First-principles data

crystal  symmetry  case  functional  remark  result
unsupported 8-cation-layer HfO2 (011) slab cleaved from the monoclinic P21/c phase  -  uncapped, biaxial strain: +3%  HSE06 on r2SCAN+rVV10 geometries  this method missed its lab check; the k-mesh can miss a band edge  ionisation energy (from the bulk band edge, mean of both faces) 6.92 eV
reduced-density amorphous InGaZnO4 (ρ = 4.75 g cm⁻³)  -  O atom (bonded to 1 In and 2 Ga at 1.89 to 2.22 Å), defect-free quenched configuration #4  LAK on r2SCAN geometries  such values missed their lab check; a learned potential made the glass  quadrupole coupling C_Q of ¹⁷O 4.49 MHz
biaxially strained (−3.0%) clean Si(001)-(2×1)  -  reaction SiH2Cl2(g) → SiH2Cl* + Cl* (dissociative adsorption; the two halves go to the two atoms of one dimer) at whichever two nearby dimer atoms give the lowest path (bare Si and bare Si), surface supercell of 2.22 nm²  rev-vdW-DF2//r2SCAN+rVV10  not checked against measurements  adsorption energy before reaction (negative if bound) -0.43 eV; reaction energy (from the separated reactants to the product) -2.13 eV
H2 on an otherwise clean Co(0001) surface  -  non-dissociative adsorption, θ = 1.19 nm⁻²  rev-vdW-DF2  the same calculation in r2SCAN+rVV10 missed its lab check; partly dissociated, with a bond stretched by over 18%; at best metastable, as a reacted form is lower in r2SCAN+rVV10  adsorption energy (negative if bound) -0.28 eV
reaction Ru(CH2CHCHCH2)(PhEt)* + O* → Ru(cyclo[C(CHCH3)CHCHCHCHCH])(CH2CHCHCH2)* + OH* on Ru(10-11)  -  PhEt: ethylbenzene  harmonic transition-state theory on r2SCAN+rVV10//rev-vdW-DF2  the same calculation in rev-vdW-DF2 missed its lab check on barriers; the barrier may be far too high, as the path may not begin at the reactant's lowest pose  log10 of the forward rate constant in s⁻¹ (200 °C, per site at unit coverages) -2.7; log10 of the forward rate constant in s⁻¹ (300 °C, per site at unit coverages) 0.0; log10 of the forward rate constant in s⁻¹ (400 °C, per site at unit coverages) 1.9
SiO2(101) (α-cristobalite, single SiOH: 4.9 nm⁻²)  -  C atom (in C13H17HfO; bonded to 3 C and Hf; one of 2 alike) of the adsorbed product of the step O-H* + Hf(MeCp)2Me(OMe) → O-Hf(MeCp)2(OMe)* + CH4, adsorption density 0.61 nm⁻²  PBEsol ΔSCF on r2SCAN+rVV10 geometries  not checked against measurements; the product may have lower forms  core-level C 1s binding-energy shift (relative to C bonded to 3 C and Hf in gaseous Hf(MeCp)2Me(OMe)) 0.25 eV
the gas-phase ion-pair formation e⁻ + ZnMe(OPh) → Zn(OPh)⁻ + CH3⁺ + e⁻  -  -  B2GP-PLYP-D3(BJ)//ωB97X-D3(BJ)  not checked against measurements  thermochemical threshold energy at 0 K 10.70 eV
amorphous phase of In-Ga-Zn-O with 5:1:6 cation stoichiometry  -  Ga atom (neighbours O at 1.83, 1.84, 1.84 and 1.90 Å; nearest metal In at 3.06 Å), defect-free quenched configuration #3  HSE06 ΔSCF on r2SCAN geometries  not checked against measurements; a learned potential made the glass  core-level Ga 2p binding-energy shift (relative to its element's mean in the defect-free film) -0.16 eV
ZnO (zinc oxide)  -  O-site F neighboring Zn-site Mg, charge +1, atom: Mg with 3 O at 1.93 to 1.94 Å and 1 F at 1.97 Å, part of the defect  r2SCAN ΔSCF  such values missed their lab check, which had only other elements; the frozen core may make Mg's shifts 10 to 20% too large  core-level Mg 2p binding-energy shift (relative to Mg on Zn's site at charge 0) 0.97 eV; initial-state part of the Mg 2p shift (relative to Mg on Zn's site at charge 0) 0.88 eV; final-state (screening) part of the Mg 2p shift (relative to Mg on Zn's site at charge 0) 0.09 eV
aqueous cleavage of the Si-O bond of Si(OH)2-O in the ring Si(OH)2O(SiH2O)4 (a cluster model of SiO2) by HF  -  microsolvated by 3 extra waters, 1 mol/L etchant, associative route  ωB97M-V/SMD//B3LYP-D4  this method missed its lab check  gas-phase electronic part of the Gibbs energy barrier at 25 °C 12.5 kJ/mol; continuum solvation part of the Gibbs energy barrier at 25 °C -30.3 kJ/mol; zero-point part of the Gibbs energy barrier at 25 °C 8.1 kJ/mol; thermal enthalpy part of the Gibbs energy barrier at 25 °C -0.8 kJ/mol; entropic (-TΔS) part of the Gibbs energy barrier at 25 °C 56.4 kJ/mol
gas-phase dissociation Hf(NMe2)3(OH)⁺ → Hf(NMe2)2(OH) + NMe2⁺  -  -  ωB97M-V//ωB97X-D3(BJ)  not checked against measurements; a ground state's spin is unsure; the ion is taken intact, though it has a lower isomer  dissociation energy at 0 K 5.85 eV
Mo(110) with 3.6 F per nm² on its terrace  -  etch step *MoOF2 + *F → MoOF3(g) (the Mo is an adatom, and takes F from the terrace), 1.12 nm² cell  rev-vdW-DF2//r2SCAN+rVV10  not checked against measurements; the open-shell product is less sure  reaction energy (to the separated products) 4.28 eV; desorption energy of the gaseous product (from its lowest adsorbed form found) 4.13 eV
a single Cu adatom at a B step (with a triangular microfacet), with Mg in every second site of its edge, of Cu(111)  -  -  r2SCAN+rVV10  the adatom is metastable, as it's lower once it enters or rearranges the surface; the added element's arrangement is assumed  energy at the step's foot relative to the terrace -0.606 eV
second transition state in the aqueous cleavage of the Si-Si bond of SiH(OH)2-SiH3 (a cluster model of silicon) by HF  -  3 further explicit waters, etchant at 1 mol/L, associative path; at this point: Si-Si breaks and 3 H transfers  B3LYP-D4/C-PCM  -  Si-Si distance (bond to the leaving group) 3.299 Å; magnitude of the imaginary frequency 120 cm-1
amorphous phase of In-Ga-Zn-O with 3:1:2 cation stoichiometry  -  Ga atom (neighbours O at 1.83, 1.84 and 1.85 Å; H at 1.60 Å; nearest metal Ga at 3.10 Å; 1.6 Å from the defect) at an O vacancy holding two H (charge +2; as one H on metal and a hydroxyl; the missing O was bonded to 2 In and 1 Ga; nearest metals Ga at 1.8 Å, In at 2.2 Å, In at 2.4 Å, Ga at 3.4 Å and Zn at 3.5 Å)  LAK ΔSCF on r2SCAN geometries  not checked against measurements; a learned potential made the glass; without the cell's charged background, about 0.2 eV higher per unit of positive charge  core-level Ga 2p binding-energy shift (relative to its element's mean in the defect-free film) 0.50 eV
alpha-alumina  R-3c, No. 167  Al-site Ge, charge 0, spin 1/2, about C3 symmetry, nucleus: Al with 6 O at 1.84 to 1.98 Å, 2.85 Å from the atom with the most spin, mean of 3 alike  PBEsol on HSE06 geometries  this charge is never the stable one  quadrupole coupling eQVzz/h of ²⁷Al 1.84 MHz; net spin on the atom (in its Voronoi cell) -0.001 electrons
HBr on Al/Sc-terminated Al3Sc(111)  -  -  optB88-vdW//rev-vdW-DF2  the same calculation in rev-vdW-DF2 missed its lab check on binding energies; some starts fell apart, so it may be short-lived  harmonic free energy of adsorption at 10 Pa (200 °C) 0.57 eV; harmonic free energy of adsorption at 10 Pa (300 °C) 0.77 eV; harmonic free energy of adsorption at 10 Pa (400 °C) 0.97 eV